Calculated properties

Calculations on a Zn atom (bonded to 4 O at 1.97 to 2.06 Å) in amorphous InGaZnO4 (defect-free, quenched sample 2) with HSE06 on r2SCAN geometries (remark: such values missed their lab check; a learned potential made the glass) yield a nuclear quadrupole coupling constant C_Q of ⁶⁷Zn of -20.3 MHz.